DFT results

r2SCAN on r2SCAN+rVV10 geometries gives one H2O molecule in amorphous phase of La2Si2O7 (at one cell's bottleneck, in a ring of 3 La, 1 Si and 4 O atoms, centred 1.66 Å from the nearest atom of the undisturbed glass, closest contact H to O 1.40 Å) (remark: not checked against measurements; a learned potential made the glass; bonds of the glass change; for the intact gas, which may also react with the glass; a lower site may be missing) a migration energy Em (deepest site to the peak of the lowest-barrier path across the glass) of 1.70 eV.